[rVV10] AlSiS3 [C2/m]: average distance from Al to its 4 nearest neighbors = 2.455 Å
[r2SCAN] Ag2Zn2AlInSe6 [P1]: average distance from Al to its 4 nearest neighbors = 2.414 Å
[r2SCAN] monoclinic InGaAlVAs₄ [Pm]: average distance from Al to its 4 nearest neighbors = 2.470 Å, average distance from V to its 4 nearest neighbors = 2.480 Å
[r2SCAN] monoclinic CA2 (CaAl₄O₇) [C2/c]: average distance from Al to its 4 nearest neighbors = 1.764 Å
[r2SCAN] monoclinic In₂AlGaS₄ (indium aluminum gallium sulfide) [Cm]: average distance from Al to its 4 nearest neighbors = 2.260 Å
[HSE06] InAlTe2 [Cm]: average distance from Al to its 4 nearest neighbors = 2.630 Å
[r2SCAN] triclinic ordered Al₁.₅Ga₀.₅S₃ [P1]: average distance from Al to its 4 nearest neighbors = 2.268 Å
[r2SCAN] monoclinic AlInSSe₂ [Cc]: average distance from Al to its 4 nearest neighbors = 2.378 Å, average distance from In to its 4 nearest neighbors = 2.572 Å
[HSE06] orthorhombic Al₃GaP₂AsSb [Pmm2]: average distance from Al to its 4 nearest neighbors = 2.479 Å
[HSE06] monoclinic InAl₆P₄Sb₃ [Cm]: average distance from Al to its 4 nearest neighbors = 2.505 Å
[HSE06] AlGa3AsSb3 [Pmm2]: average distance from Al to its 4 nearest neighbors = 2.588 Å
[HSE06] monoclinic Ag₂Al₂SeS₃ [C2]: average distance from Al to its 4 nearest neighbors = 2.295 Å